compound & symmetry & system & method & remark & result \\
\hline
α-Zr & - & - & SCAN & - & DOS within ~0.2 eV of E$_F$ 0.876 states/eV per atom; average Fermi velocity 3.757 10⁵ m/s \\
ReMoS$_4$ & No. 51 & free-standing 2D crystal, 2 ML & LDA+SOC & - & DOS within ~0.2 eV of E$_F$ 0.464 states/eV per atom \\
(110) Heusler SnCo$_2$Zr surface & - & slab thickness = 6.6 Å & PBEsol & - & DOS within ~0.2 eV of E$_F$ 0.752 states/eV per atom; near-E$_F$ spin polarization -5.69 %; maximum atom-resolved spin moment 0.426 μB \\
Pb2Si & Imm2 & - & PBE & - & DOS within ~0.2 eV of E$_F$ 0.216 states/eV per atom \\
(0001) 4H-Ag surface & - & slab thickness = 16.4 Å & PBE+D3(BJ) & - & DOS within ~0.2 eV of E$_F$ 0.291 states/eV per atom \\
(10-10) YMg$_2$ Laves phase surface & - & slab thickness = 15.6 Å & PBEsol & - & DOS within ~0.2 eV of E$_F$ 1.162 states/eV per atom \\
Ni3Pd & - & (111) film, about 8 Å thick, with Co for the outermost Ni & PBEsol & - & DOS within ~0.2 eV of E$_F$ 1.302 states/eV per atom; near-E$_F$ spin polarization -78.11 %; maximum atom-resolved spin moment 1.941 μB \\
(111) fluorite-type CoSi$_2$ surface & - & slab thickness = 15.3 Å & r2SCAN+rVV10 & - & DOS within ~0.2 eV of E$_F$ 0.448 states/eV per atom \\
(11-20) GeSi$_5$C$_2$ surface & No. 160 & slab thickness = 8.2 Å & PBE+D3(BJ) & - & DOS within ~0.2 eV of E$_F$ 0.153 states/eV per atom \\
(100) NbTiO$_4$ surface & No. 119 & slab thickness = 7.9 Å & r2SCAN & doubtful & DOS within ~0.2 eV of E$_F$ 0.224 states/eV per atom \\
ZrHfSe$_2$Te$_2$ & No. 6 & free-standing 2D crystal, 1L nanosheet & PBE+D3(BJ) & doubtful: the k-mesh, or the interpolation on it, may be too coarse & DOS within ~0.2 eV of E$_F$ 0.200 states/eV per atom \\
Al$_3$Ag$_2$ & No. 12 & - & r2SCAN & - & DOS within ~0.2 eV of E$_F$ 0.272 states/eV per atom \\
(100) Pd$_2$GeSi surface & No. 31 & slab thickness = 3.5 Å & PBE & - & DOS within ~0.2 eV of E$_F$ 0.405 states/eV per atom \\
MnCo2Ni & Pmm2 & - & PBE & - & DOS within ~0.2 eV of E$_F$ 1.471 states/eV per atom; average Fermi velocity 1.856 10⁵ m/s; near-E$_F$ spin polarization 16.58 %; maximum atom-resolved spin moment 2.247 μB \\
(11-20) AgAu surface & No. 187 & slab thickness = 5.7 Å & PBEsol & doubtful & DOS within ~0.2 eV of E$_F$ 0.363 states/eV per atom \\
(001) Mn surface & No. 225 & slab thickness = 3.5 Å & LDA & doubtful & DOS within ~0.2 eV of E$_F$ 1.794 states/eV per atom \\
(100) ZnCu$_6$ surface & No. 12 & slab thickness = 5.1 Å & PBEsol+D3(BJ) & doubtful & DOS within ~0.2 eV of E$_F$ 0.281 states/eV per atom \\
(110) zinc blende BiGa surface & - & slab thickness = 6.7 Å & r2SCAN & - & DOS within ~0.2 eV of E$_F$ 0.121 states/eV per atom \\
NaAuPb & Fmmm & (110) surface, 7.3 Å film & PBEsol & - & DOS within ~0.2 eV of E$_F$ 0.425 states/eV per atom \\
TiB & Pnma & (001) surface, 4.5 Å film & PBEsol & - & DOS within ~0.2 eV of E$_F$ 1.008 states/eV per atom \\
(111) Ir$_2$P surface & No. 225 & slab thickness = 6.5 Å & PBE & - & DOS within ~0.2 eV of E$_F$ 0.525 states/eV per atom \\
(010) β-AuSe surface & - & slab thickness = 5.6 Å & PBEsol & - & DOS within ~0.2 eV of E$_F$ 0.425 states/eV per atom \\
(001) rock salt YSb surface & No. 225 & slab thickness = 6.1 Å & PBE & doubtful & DOS within ~0.2 eV of E$_F$ 0.092 states/eV per atom \\
(010) Zr$_2$HfCN$_2$ surface & No. 44 & slab thickness = 4.6 Å & PBEsol & - & DOS within ~0.2 eV of E$_F$ 0.468 states/eV per atom \\
(010) NiPdGeSi surface & No. 26 & slab thickness = 12.1 Å & PBEsol & - & DOS within ~0.2 eV of E$_F$ 0.427 states/eV per atom \\
(110) ZnCuNi$_2$ surface & No. 225 & slab thickness = 4.0 Å & PBE & doubtful & DOS within ~0.2 eV of E$_F$ 0.949 states/eV per atom \\
(100) WTa surface & No. 65 & slab thickness = 6.4 Å & PBEsol & - & DOS within ~0.2 eV of E$_F$ 1.572 states/eV per atom \\
(100) Ti$_2$SeS surface & No. 44 & slab thickness = 8.2 Å & rVV10 & - & DOS within ~0.2 eV of E$_F$ 0.845 states/eV per atom \\
WTaGe$_2$Si$_2$ & - & film, in (100) orientation,, approximately 8 Å thick, indexed in the ordered unit cell, with Pt on the outermost Ge sites & PW91 & - & DOS within ~0.2 eV of E$_F$ 0.671 states/eV per atom \\
(11-20) PbGe surface & No. 166 & slab thickness = 5.1 Å & PBE & doubtful & DOS within ~0.2 eV of E$_F$ 0.460 states/eV per atom \\
(110) Nb$_2$TiCN$_2$ surface & No. 107 & slab thickness = 8.8 Å & rev-vdW-DF2 & - & DOS within ~0.2 eV of E$_F$ 0.499 states/eV per atom \\
WTaC & No. 156 & - & PBEsol & - & DOS within ~0.2 eV of E$_F$ 0.327 states/eV per atom; average Fermi velocity 6.725 10⁵ m/s \\